DFT results

a learned potential, harmonic, on a structure that the potential relaxed and DFT didn't gives (H3O)KSO4 in P21/c a lowest Γ-point optical phonon frequency from a machine-learned potential (negative if imaginary) of -28 cm⁻¹, a ML-potential frequency of the top Gamma-point phonon excluding the LO shift of 3047 cm⁻¹, a lowest cell-doubling zone-boundary phonon frequency (MLIP, imaginary modes shown as negative) of -14 cm⁻¹, a most negative phonon frequency (MLIP, 0 if no imaginary modes) of -28 cm⁻¹ and an upper limit of the phonon spectrum predicted by an ML potential of 3070 cm⁻¹.
HSE06 predicts that K2W3Mo3S6 in P-6 has a calculated VBM–CBM gap of 0.63 eV.
r²SCAN+rVV10 predicts that tetragonal cesium vanadium chloride (Cs2VCl6) in I4/mmm, tetragonal has a formation energy from the elements of -1.98 eV per atom.
r²SCAN+U gives tetragonal Cs5CoCl4F4 in P4/mmm, tetragonal a net magnetic moment μ of 0.00 μB per atom.
r2SCAN predicts that orthorhombic Y-Ir-Ga compound YIr2Ga3 in Cmmm, orthorhombic has a V/N of 17.1 Å³ per atom.
r²SCAN+U predicts that cubic barium nickel iridium oxide (Ba2NiIrO6) in Fm-3m, cubic has a net magnetic moment μ of 0.50 μB per atom.
r²SCAN+rVV10 gives cubic lithium cadmium antimonide (LiCdSb) in F-43m, cubic a formation energy from the elements of -0.38 eV per atom.
HSE06+D3 predicts that NaAuTe in P63/mmc has a formation energy from the elements of -0.57 eV per atom.